cobalt disilicide (Fm-3m, cubic), silicon interstitial by DFT-PBEsol (remark: the same calculation in r2SCAN missed its lab check on diffusion in compounds; its lowest form is Si on Co's site plus Co interstitial) -> migration barrier 2.69 eV, diffusion activation energy Q, E_f + Em, stoichiometric composition at 300 °C 3.97 eV, diffusion barrier with the lowest metastable state along the pathway as the energy zero 1.79 eV
ordered inverse spinel dizinc stannate (P4₁22, tetragonal), gallium atom occupying a zinc lattice site, 4a site, CN = 6 (O), d_avg = 2.13 Å by r2SCAN with HSE06 band edges + a hydrogenic model with r2SCAN's band mass (remark: the host's gap may be too narrow; this method missed its lab check) -> charge-state transition level (0/+1) referenced to the VBM 3.24 eV, charge-state transition level (0/+1) under the CBM 0.03 eV
Ga-Zn-O in the amorphous phase (Ga:Zn at. ratio 2:1), O atom (of those within 4 Å) whose 1s level changes most at an O vacancy holding one H (charge +1) by HSE06 on r2SCAN geometries (remark: such values missed their lab check; a learned potential made the glass; some sites include a lasting rearrangement of the glass) -> mean abs(C_Q) of ¹⁷O over 6 sites 4.90 MHz, minimum magnitude of the ¹⁷O quadrupolar coupling constant C_Q over 6 sites 2.53 MHz, maximum absolute nuclear quadrupole coupling constant C_Q of oxygen-17 among 6 sites 6.65 MHz, standard deviation (1σ) of the magnitude of the ¹⁷O quadrupolar coupling constant C_Q over 6 sites 1.71 MHz
a-HfO₂ (6.7 OH/nm²), reaction [CH3S]* + HfCp(NMe2)3 → NMe2* + [CH3S]Hf(C5H5)(NMe2)2 (HfCp(NMe2)3 = (cyclopentadienyl)tris(dimethylamido)hafnium) at a full inhibitor layer of methanethiol (bound by MeSH + OH* → CH3S* + H2O; 3.3 per nm²), 1.19 nm² periodic slab model by optB88-vdW//r2SCAN+rVV10 (remark: not checked against measurements; one patch of a glass that a learned potential made) -> E(adsorbed products) − E(separated reactants) -1.10 eV, energy of the separated products relative to the separated reactants -0.11 eV
bare bixbyite-type In₂O₃(111), reaction InCl3(CH3CN)* + CH3CN(g) → InCl3(CH3CN)2* at a top In atom (originally bonded to 5 O), in-plane supercell area: 1.78 nm2 by rev-vdW-DF2//r2SCAN+rVV10 (remark: not checked against measurements; a state may be metastable) -> energy of reaction for ligand uptake -0.83 eV
gaseous ZnCl(NiPr2), name: chloro(diisopropylamido)zinc by ωB97X-D3(BJ) -> r(Zn-Cl) 2.099 angstrom, r(Zn-N) 1.811 angstrom, Cl–Zn–N angle 180 °
Janus 2H MoSSe monolayer (no substrate) with substitutional Ta_Mo by rev-vdW-DF2 (remark: not checked against measurements) -> E_f (q = 0) relative to bcc Ta and bcc Mo -0.20 eV
aqueous equilibrium [Zr(OH)4(H2O)2] + H2NSO3⁻ + H⁺ ⇌ [Zr(H2NSO3)(OH)3(H2O)3], ligand, in any protonation state: sulfamate by ωB97M-V/SMD//B3LYP-D4 with no outer waters and a literature proton hydration energy (remark: not checked against measurements, and ωB97M-V/SMD's mean absolute error on binding constants is 8.1 log units) -> log_10 K (25 °C) 0.7, standard Gibbs free energy change for the reaction at 25 °C -4.1 kJ mol⁻¹
gas-phase dissociative electron attachment e⁻ + tBuCOOH → tBu⁻ + HOCO, parent molecule: pivalic acid by PBE0-D3(BJ)//ωB97X-D3(BJ) (remark: not checked against measurements) -> thermochemical onset at 0 K 3.88 eV
B2 LuPd by r2SCAN + spin-orbit coupling (remark: not checked against measurements) -> (ħω_p)² 49.6 eV²
Cl⁻ production by DEA to gas-phase MoCl₃Br₂ with MoCl₂Br₂ as the neutral fragment by PBE0-D3(BJ)//ωB97X-D3(BJ) (remark: not checked against measurements) -> thermochemical onset at 0 K -1.67 eV
Al2 Li1 Pt1 (Fm-3m, cubic), cell and coordinates from the r²SCAN meta-GGA by DFT-PBEsol -> areal ballistic conductance for transport normal to the (001) plane 0.688 ×10¹⁵ S/m², areal ballistic conductance for transport normal to the (110) plane 0.693 ×10¹⁵ S/m², areal ballistic conductance for transport normal to the (111) plane 0.725 ×10¹⁵ S/m²